Calculated properties

r2SCAN+rVV10 run on HCl adsorbed on freestanding monolayer h-BN, molecular adsorption, coverage 0.74 nm⁻² (remark: not checked against measurements) finished: adsorbate binding energy Eb (more negative = stronger binding) = -0.19 eV
r2SCAN+rVV10 run on ClF3 on fluorinated wurtzite ZnO(10-10) with 11.9 F/nm², molecular adsorption, coverage 0.75 nm⁻² (remark: not checked against measurements; the surface is metastable, as it has a lower form; at best metastable, as a reacted form is lower in r2SCAN+rVV10) finished: adsorbate binding energy Eb (more negative = stronger binding) = -0.84 eV
r2SCAN+rVV10 run on ZrCl4 on pristine cubic (bixbyite) In2O3(111), molecular adsorption, coverage 0.56 nm⁻² (remark: not checked against measurements; partly dissociated, with a bond stretched by over 18%; at best metastable, as a reacted form is lower in r2SCAN+rVV10) finished: adsorbate binding energy Eb (more negative = stronger binding) = -2.85 eV
HSE06-D3//r2SCAN+rVV10 run on HCOOH adsorbed on a free monolayer of MoS2, coverage 0.72 per nm², intact (remark: not checked against measurements) finished: adsorbate binding energy Eb (more negative = stronger binding) = -0.29 eV
ωB97M-V//r2SCAN+rVV10 run on AlMe2Cl adsorbed on bare InP(110), coverage 0.68 per nm², intact (remark: the same calculation in r2SCAN+rVV10 missed its lab check; counts from the monomer, though the vapour can be largely dimers) finished: adsorbate binding energy Eb (more negative = stronger binding) = -1.87 eV
CCSD(T)-corrected RPA+rSE//r2SCAN+rVV10 run on adsorbed HCl on Si(111):OH with every surface Si site bearing one OH, molecular adsorption, coverage 0.87 nm⁻² (remark: not checked against measurements; partly dissociated, with a bond stretched by over 18%; an idealized termination) finished: adsorbate binding energy Eb (more negative = stronger binding) = -0.36 eV
rev-vdW-DF2//r2SCAN+rVV10 run on AlEt3 adsorbed on α-cristobalite SiO2(101) with 2.4 OSiMe3 and 2.4 OH per nm², coverage 0.61 per nm², intact (remark: not checked against measurements; distant slab atoms move, so it may depend on the cell's size; one of several forms of this termination; counts from the monomer, though the vapour can be largely dimers) finished: adsorbate binding energy Eb (more negative = stronger binding) = -0.82 eV
rev-vdW-DF2 run on N2O on the (111) surface of copper (remark: this method missed its lab check) finished: adsorption energy ΔE_ads (exothermic negative) = -0.15 eV, energy of formation from NH3(g), H2O(g) and H2(g) = 4.24 eV
rev-vdW-DF2//r2SCAN+rVV10 run on SiMe3Cl adsorbed on amorphous Si3N4 with 4.3 NH2 and 4.3 NH per nm², molecular adsorption, coverage 0.86 nm⁻² (remark: not checked against measurements; one small patch, and a learned potential made the glass; the surface is metastable, as it has a lower form) finished: adsorbate binding energy Eb (more negative = stronger binding) = -0.48 eV
HSE06-D3//r2SCAN+rVV10 run on Hf(NMe2)4 adsorbed on bare GaAs(110), molecular adsorption, coverage 0.74 nm⁻² (remark: the same calculation in r2SCAN+rVV10 missed its lab check) finished: adsorbate binding energy Eb (more negative = stronger binding) = -2.26 eV
rev-vdW-DF2//r2SCAN+rVV10 run on CH3F/fluorinated α-Al2O3(0001) (15.3 bridging F nm⁻²), molecular adsorption, coverage 0.73 nm⁻² (remark: not checked against measurements) finished: adsorbate binding energy Eb (more negative = stronger binding) = -0.15 eV
optB88-vdW//rev-vdW-DF2 run on HCl adspecies on the Si termination of NiSi2(111) (remark: the same calculation in rev-vdW-DF2 missed its lab check) finished: adsorption energy ΔE_ads (exothermic negative) = -0.23 eV
r2SCAN+rVV10 in VASP run on tBuOH adsorbed on bare TiN(100), coverage 0.86 per nm², intact (remark: this method missed its lab check) finished: adsorbate binding energy Eb (more negative = stronger binding) = -0.98 eV
rev-vdW-DF2 run on SiH3I adsorbed on Si-terminated ZrSi2(021) (axes c < a < b) (remark: this method missed its lab check) finished: adsorption energy ΔE_ads (exothermic negative) = -0.58 eV, energy of formation from SiH4(g), HI(g) and H2(g) = -1.23 eV
r2SCAN+rVV10//rev-vdW-DF2 run on CO adsorbed on the Al/Ni-terminated NiAl(110) surface (remark: the same calculation in rev-vdW-DF2 missed its lab check) finished: adsorption energy ΔE_ads (exothermic negative) = -1.47 eV, energy of formation from CH4(g), H2O(g) and H2(g) = 1.60 eV
RPA@PBEsol//r2SCAN+rVV10 run on TiCl4 adsorbed on bare Mo(110), coverage 0.89 per nm², intact (remark: not checked against measurements; partly dissociated, with a bond stretched by over 18%; at best metastable, as a reacted form is lower in r2SCAN+rVV10) finished: adsorbate binding energy Eb (more negative = stronger binding) = -3.86 eV
vdW-DF2 run on Ti(OMe)4 adsorbed on bare CoSi2(111), ending in a Si-Co-Si trilayer, molecular adsorption, coverage 0.91 nm⁻² (remark: not checked against measurements; counts from the monomer, though the vapour can be largely dimers) finished: adsorbate binding energy Eb (more negative = stronger binding) = -1.13 eV
RPBE//rev-vdW-DF2 run on CH3 adsorbed on the nitrogen-terminated (10-11) face of epsilon-phase TaN (remark: the same calculation in rev-vdW-DF2 missed its lab check) finished: adsorption energy ΔE_ads (exothermic negative) = -2.31 eV, ΔEf [CH4(g)/H2(g) reference] = 0.06 eV
RPBE run on OH/NiSi(010), clean surface, Pnma setting (b shortest), molecular adsorption, coverage 0.89 nm⁻² (remark: not checked against measurements; the thin slab distorts; the surface is metastable, as it has a lower form) finished: adsorbate binding energy Eb (more negative = stronger binding) = -3.98 eV
rev-vdW-DF2 run on N2/Co(0001), clean surface, molecular adsorption, coverage 1.19 nm⁻² (remark: the same calculation in r2SCAN+rVV10 missed its lab check) finished: adsorbate binding energy Eb (more negative = stronger binding) = -0.57 eV
optB88-vdW//rev-vdW-DF2 run on AlHCl2 adspecies on the Al termination of RuAl(100) (remark: the same calculation in rev-vdW-DF2 missed its lab check) finished: adsorption energy ΔE_ads (exothermic negative) = -2.53 eV, E_form (ref. Al(s), HCl(g), H2(g)) = -4.44 eV
HSE06-D3//r2SCAN+rVV10 run on C2H6 on an unpassivated rutile TiO2(110) surface, molecular adsorption, coverage 0.87 nm⁻² (remark: depends on the slab's thickness) finished: adsorbate binding energy Eb (more negative = stronger binding) = -0.49 eV
optB88-vdW//rev-vdW-DF2 run on PF3 adsorption on Ru/Si-terminated CsCl-type RuSi(110) (remark: the same calculation in rev-vdW-DF2 missed its lab check) finished: adsorption energy ΔE_ads (exothermic negative) = -1.53 eV, energy of formation from HF(g), PH3(g) and H2(g) = -3.07 eV
optB88-vdW//rev-vdW-DF2 run on Al(EtCp)Cl2 adsorbed on Al/Ir-terminated IrAl(110) (remark: the same calculation in rev-vdW-DF2 missed its lab check) finished: adsorption energy ΔE_ads (exothermic negative) = -2.97 eV, energy of formation from Al(s), CH4(g), HCl(g) and H2(g) = 1.51 eV
optB88-vdW//rev-vdW-DF2 run on cyclo[C(CHCH3)CHCHCHCH] adsorbed on Ni-terminated δ-Ni2Si(100) (axes b < a < c) (remark: the same calculation in rev-vdW-DF2 missed its lab check) finished: adsorption energy ΔE_ads (exothermic negative) = -2.57 eV, ΔEf [CH4(g)/H2(g) reference] = 5.65 eV
HSE06-D3//r2SCAN+rVV10 run on BH3 adsorbed on hydroxylated monoclinic HfO2(-111), with 2.3 terminal OH and 2.3 bridging OH per nm², coverage 0.76 per nm², intact (remark: not checked against measurements; counts from the monomer, though the vapour can be largely dimers) finished: adsorbate binding energy Eb (more negative = stronger binding) = -2.11 eV
RPBE//rev-vdW-DF2 run on AlH(CH3)Br adsorbed on the Al/Sc-terminated Al3Sc(111) surface (remark: the same calculation in rev-vdW-DF2 missed its lab check; some starts fell apart, so it may be short-lived) finished: adsorption energy ΔE_ads (exothermic negative) = -1.04 eV, energy of formation from Al(s), HBr(g), CH4(g) and H2(g) = -1.04 eV
RPBE//rev-vdW-DF2 run on Ir(C2H4)2(acac) adsorbed on Ir(211) precovered with 4.4 Al per nm², 1.82 nm² cell, acac: acetylacetonate (remark: the same calculation in rev-vdW-DF2 missed its lab check on clean surfaces; an adsorbed state may be short-lived) finished: adsorption energy ΔE_ads (exothermic negative) = -0.58 eV
r2SCAN+rVV10//rev-vdW-DF2 run on CuCl adsorbed on Al-terminated θ-CuAl2(001) precovered with 15.7 Al per nm², A = 1.46 nm² (remark: the same calculation in rev-vdW-DF2 missed its lab check on clean surfaces; the surface itself rearranges; an adsorbed state may be short-lived; it may split as it lands) finished: adsorption energy ΔE_ads (exothermic negative) = -3.98 eV
rev-vdW-DF2//r2SCAN+rVV10 run on RuO4* on β-Ga2O3(010) fluorinated with 2.9 on-top and 8.7 bridging F per nm², molecular adsorption, coverage 0.73 nm⁻² (remark: not checked against measurements; the surface is metastable, as it has a lower form) finished: adsorbate binding energy Eb (more negative = stronger binding) = -0.80 eV
ωB97M-V//r2SCAN+rVV10 run on EtOH adsorbed on Ge(100)-(2×1), with one H on each dimer atom, molecular adsorption, coverage 0.78 nm⁻² (remark: not checked against measurements) finished: adsorbate binding energy Eb (more negative = stronger binding) = -0.40 eV
r2SCAN+rVV10 run on C2H6 on the Si0.5Ge0.5(100) surface bearing OH on Si and H on Ge of every dimer in the alternate-side configuration, molecular adsorption, coverage 0.82 nm⁻² (remark: not checked against measurements; one random arrangement of the alloy) finished: adsorbate binding energy Eb (more negative = stronger binding) = -0.24 eV